DFT results

Crystal; Space group; Case; Functional; Remark; Result
BiGe2LiO6; P4/mmm; external pressure of 3 GPa; HSE06+D3(BJ); -; calculated smallest direct gap 3.635 eV
copper zinc gallium antimonide (CuZnGaSb2); Pmmm; -; PET-MAD-S 1.6 (machine-learned potential); -; lowest optical phonon at the zone centre (negative if imaginary) -35.05 cm⁻¹
ordered In0.5Al0.5Sb0.25As0.75; R3m; -; PET-OMat-S (machine-learned potential); -; "shear modulus (Hill average) 25.72 GPa; Young's modulus (Hill average) 66.07 GPa; elastic constant C11 87.02 GPa; elastic constant C12 32.05 GPa; elastic constant C13 30.15 GPa; elastic constant C33 101.6 GPa"
L10 NiPt; -; -; MACE-MPA-0 (machine-learned potential); without LO-TO splitting; highest zone-center phonon frequency 215 cm⁻¹
In2O6SiZn; P-6m2; -; PBE+D3(BJ); -; "density 5.923 g/cm³; mean distance to the nearest neighbour 1.907 Å; lattice constant a 3.350 Å; lattice constant c 12.09 Å; mean distance from the Zn site to its 3 nearest neighbours 1.934 Å"
GeSi2; I-4m2; uniaxial [001] strain of +1%; GLLB-SC; -; hole mass (harmonic mean over directions) 0.181 m_e
tungsten phosphide (WP); P-6m2; -; PET-MAD-S 1.6 (machine-learned potential); -; "shear modulus (Hill average) 130.5 GPa; Young's modulus (Hill average) 334.1 GPa; elastic constant C11 374.3 GPa; elastic constant C12 144.8 GPa; elastic constant C13 198.6 GPa; elastic constant C33 486.6 GPa"
cesium lead tin chloride (CsPbSnCl5); Fmmm; -; DFT-PBE; -; "lattice constant a 11.56 Å; lattice constant b 11.62 Å; lattice constant c 15.52 Å; density 4.053 g/cm³; mean distance to the nearest neighbour 2.847 Å"